DFT results

[r²SCAN+rVV10] aminated m-HfO2(001) slab carrying bridge-bonded NH2 (3.8 nm⁻²) and bridge-bonded OH (3.8 nm⁻²), reaction [C6H6N]* + HfCl4 → Cl* + [C6H6N]HfCl3 at a full inhibitor layer of aniline (bound by aniline + NH2* → C6H6N* + NH3; 3.8 per nm²), simulation cell cross-section 1.06 nm² (remark: not checked against measurements; in the adsorbed product the ligand only bridges to the surface; the slab has a lower form): energy of the adsorbed products relative to the separated reactants = -0.41 eV
[rev-vdW-DF2//r²SCAN+rVV10] bare TiN(100), reaction MoCl5 → MoCl4* + Cl* at a full inhibitor layer of diethyl disulfide (bound by Et2S2 → 2 C2H5S*; 2.8 per nm²), 1.78 nm² cell (remark: not checked against measurements; other bonds change too): energy of the adsorbed products relative to the separated reactants = -1.37 eV